First-principles data

## Ni₃Ti–a-HfO₂ interface
r2SCAN meta-GGA results
remark: a learned potential made the glass
metal work function after separation from the dielectric: 3.951 eV
work per unit area to separate the interface without relaxation: 2.780 J m-2

## crystalline WZn on amorphous HfO2
r2SCAN meta-GGA results
remark: a learned potential made the glass
metal work function after separation from the dielectric: 4.124 eV
work per unit area to separate the interface without relaxation: 2.337 J m-2

## crystalline Ti₃Cd–a-ZrO₂ interface
r2SCAN meta-GGA results
remark: a learned potential made the glass
metal work function after separation from the dielectric: 3.689 eV
work per unit area to separate the interface without relaxation: 3.920 J m-2

## crystalline Ni–a-Al₂O₃ interface, with 7 interfacial O atoms per nm²
r2SCAN meta-GGA results
remark: a learned potential made the glass
metal work function after separation from the dielectric: 6.242 eV
work per unit area to separate the interface without relaxation: 2.034 J m-2

## crystalline Re₃Ir–a-HfO₂ interface
r2SCAN meta-GGA results
remark: a learned potential made the glass
metal work function after separation from the dielectric: 5.179 eV
work per unit area to separate the interface without relaxation: 2.011 J m-2

## largely disordered Ta₃Ca–a-HfO₂ interface, with 4.5 interfacial O atoms per nm²
r2SCAN meta-GGA results
remark: a learned potential made the glass
metal work function after separation from the dielectric: 3.151 eV

## crystalline AlNi–a-Al₂O₃ interface
r2SCAN meta-GGA results
remark: a learned potential made the glass
metal work function after separation from the dielectric: 4.360 eV
work per unit area to separate the interface without relaxation: 2.376 J m-2

## GaRe on amorphous Al2O3
r2SCAN meta-GGA results
remark: a learned potential made the glass
metal work function after separation from the dielectric: 4.379 eV
work per unit area to separate the interface without relaxation: 0.716 J m-2

## Zr–a-HfSiO₄ interface
r2SCAN meta-GGA results
remark: a learned potential made the glass
metal work function after separation from the dielectric: 3.299 eV
work per unit area to separate the interface without relaxation: 2.707 J m-2

## MoTa–a-HfSiO₄ interface
r2SCAN meta-GGA results
remark: a learned potential made the glass
metal work function after separation from the dielectric: 3.881 eV
work per unit area to separate the interface without relaxation: 2.138 J m-2

## crystalline CuRu–a-Al₂O₃ interface, with 2 interfacial O atoms per nm²
r2SCAN meta-GGA results
remark: a learned potential made the glass
metal work function after separation from the dielectric: 5.414 eV
work per unit area to separate the interface without relaxation: 1.506 J m-2

## crystalline Pt3Ru on amorphous ZrO2 with 4.5 O/nm² between them
r2SCAN meta-GGA results
remark: a learned potential made the glass
metal work function after separation from the dielectric: 6.320 eV
work per unit area to separate the interface without relaxation: 2.134 J m-2

## crystalline Hf₃NbN₄–a-HfO₂ interface, with 7 interfacial O atoms per nm²
r2SCAN meta-GGA results
remark: a learned potential made the glass
metal work function after separation from the dielectric: 5.360 eV

## crystalline Ru₃Zr–a-ZrO₂ interface, with 2 interfacial O atoms per nm²
r2SCAN meta-GGA results
remark: a learned potential made the glass
metal work function after separation from the dielectric: 4.457 eV
work per unit area to separate the interface without relaxation: 3.855 J m-2

## crystalline AlMg–a-Al₂O₃ interface
r2SCAN meta-GGA results
remark: a learned potential made the glass
metal work function after separation from the dielectric: 3.662 eV
work per unit area to separate the interface without relaxation: 1.686 J m-2

## V3Ba on amorphous HfO2
r2SCAN meta-GGA results
remark: a learned potential made the glass
metal work function after separation from the dielectric: 2.465 eV
work per unit area to separate the interface without relaxation: 2.374 J m-2

## Ta₃Zr–a-Al₂O₃ interface
r2SCAN meta-GGA results
remark: a learned potential made the glass
metal work function after separation from the dielectric: 3.510 eV
work per unit area to separate the interface without relaxation: 3.335 J m-2

## crystalline Ti₃YN₄–a-HfO₂ interface, with 7 interfacial O atoms per nm²
r2SCAN meta-GGA results
remark: a learned potential made the glass
metal work function after separation from the dielectric: 4.916 eV

## crystalline Ir3Al on amorphous ZrO2 with 4.5 O/nm² between them
r2SCAN meta-GGA results
remark: a learned potential made the glass
metal work function after separation from the dielectric: 5.514 eV
work per unit area to separate the interface without relaxation: 2.899 J m-2

## AuMo–a-ZrO₂ interface
r2SCAN meta-GGA results
remark: a learned potential made the glass
metal work function after separation from the dielectric: 4.476 eV
work per unit area to separate the interface without relaxation: 1.353 J m-2

## La₃Y–a-HfO₂ interface
r2SCAN meta-GGA results
remark: a learned potential made the glass
metal work function after separation from the dielectric: 2.814 eV

## crystalline W₃Zr–a-HfO₂ interface, with 2 interfacial O atoms per nm²
r2SCAN meta-GGA results
remark: a learned potential made the glass
metal work function after separation from the dielectric: 4.410 eV
work per unit area to separate the interface without relaxation: 3.479 J m-2

## crystalline HfTi–a-ZrO₂ interface, with 4.5 interfacial O atoms per nm²
r2SCAN meta-GGA results
remark: a learned potential made the glass
metal work function after separation from the dielectric: 3.795 eV
work per unit area to separate the interface without relaxation: 4.122 J m-2

## crystalline NbAlC₂–a-HfSiO₄ interface, with 7 interfacial O atoms per nm²
r2SCAN meta-GGA results
remark: a learned potential made the glass
metal work function after separation from the dielectric: 5.159 eV